Calculations on tetragonal Ni2As (P4/nmm) (on the lattice of Cu2As) with HSE06 yield a density of states within about 0.2 eV of the Fermi level of 0.671 states/eV per atom.